SevenNet-l3i5 (machine-learned potential) predicts that Cr1 Ir6 Sc1 in No. 123 has an atomic volume of 14.6 A^3/atom.
optPBE-vdW predicts that Al5 Co4 Mo1 in No. 123 (+1.2% biaxial strain in the (001) plane) has a calculated band gap Eg of 0.00 eV.